Computed values

[r²SCAN ΔSCF] amorphous indium-zinc oxide (5:1 In:Zn), nearest metal to an H on metal at interstitial H (charge -1) (remark: not checked against measurements; a learned potential made the glass; some sites aren't minima in HSE06; some sites include a lasting rearrangement of the glass; most sites probably have a lower form): 1σ width of the In 3d core-level shift (CLS) distribution for the 25 sites where that species is In = 0.28 eV